Computed values

| compound | space group | theory | formation enthalpy [eV atom⁻¹] |
|---|---|---|---|
| O6Ti2Zr | Pbcn | DFT (r2SCAN) | -3.5 |
| BCs6Sb3 | P21/m | r2SCAN+rVV10 | -0.4 |
| CaNSr | R-3m | vdW-DF-cx | -0.8 |
| CoPdSn2Te2 | Pca21 | DFT (r2SCAN) | -0.3 |
| CuK2O8V2 | Pc | r2SCAN+U | -1.9 |
| BaN4Si2Sr | Cmc21 | r2SCAN+rVV10 | -1.4 |
| MgBeO2 | I-42d | DFT (r2SCAN) | -2.8 |
| CuGe | P213 | DFT (r2SCAN) | 0.3 |
| AlFe13 | P4/mmm | DFT (r2SCAN) | 0.0 |
| Al2MoO6 | P42/mnm | DFT (PBEsol) | -2.6 |
| CuLi4NaSb2 | Cc | DFT (r2SCAN) | -0.6 |
| Cs2MgI2Cl2 | I4/mmm | r2SCAN+rVV10 | -2.0 |